Calculated properties

Si(111), with one H on each top Si atom, etch step (*Si)3SiH + Cl2(g) → (*Si)3SiCl + HCl(g) (Cl2 replacing H), 1.15 nm² cell | r²SCAN+rVV10 | bond length of the newly formed Si–Cl bond in the product state 2.09 Å